* F on O's site in amorphous InGaZnO4, at an O site originally bonded to Ga at 1.93 Å, Zn at 1.95 Å, Ga at 1.97 Å: HISS (remark: a learned potential made the glass; not checked against measurements; one site in one model) reaction energy of filling the O vacancy (negative if favourable) (from ½F2, charge 0 when empty and +1 when filled, Fermi level at the conduction band minimum) -5.21 eV, reaction energy of filling the O vacancy (negative if favourable) (from ½F2, charge +2 when empty and +1 when filled, Fermi level at the conduction band minimum) -4.58 eV